Computed values

r2SCAN meta-GGA gives Ti4WRu5 (P4/mmm) an interband ε2 (0.5 eV) of 45, an interband ε2 (0.75 eV) of 35, an interband ε2 (1 eV) of 36, an interband ε2 (1.25 eV) of 26, an interband ε2 (1.5 eV) of 27 and an interband ε2 (2 eV) of 33.
r2SCAN+rVV10 shifted to the HSE06 gap gives BaCeP2 (No. 166) a refractive index at 589 nm (across c) of 3.27 and a refractive index at 589 nm (along c) of 3.49.
r2SCAN+U predicts that Na4AgCu3F12 (No. 204) has a magnetic moment of 0.10 μB/atom.
r2SCAN meta-GGA gives δ-molybdenum mononitride (No. 186) a unscreened plasma energy of free electrons of 3.41 eV, a least unscreened plasma energy over polarisations of 3.33 eV, a lowest plasmon of 13.46 eV, a plasmonic quality −ε1/ε2 at 633 nm of 0.16, a sunlight absorbed by an opaque piece of 39 % and a daylight through a 10 nm film of 24 %.